ScTaP2 [#166] by LDA -> average volume per atom 16.3 Å³/atom
AgYScAl [#216] by PBEsol -> average volume per atom 21.4 Å³/atom